| Crystal | Space group | System | Functional | Remark | Result |
|---|---|---|---|---|---|
| Pt2HfO6 (10-11) | P-31m, #162 | 12.5 Å thick layer | HISS | - | calculated smallest direct gap 2.612 eV |
| Ni3ZrS3 | R-3, #148 | Al-on-Ni substitution, on 1 of 12 sublattice sites | vdW-DF | doubtful: it includes the strain energy of another functional's geometry | ΔE_sub -0.40 eV |
| Sn3Sb4 | P-43m | neutral Sb interstitial, 28-atom cell, Sb-rich | PET-OMat-S+D3(BJ) (machine-learned potential) | - | formation energy E_f 0.59 eV |
| Al2GaInS6 | C2/c, #15 | - | HSEsol | - | calculated maximum gap around the Fermi energy 2.329 eV; calculated electronic gap between occupied and empty levels 2.329 eV |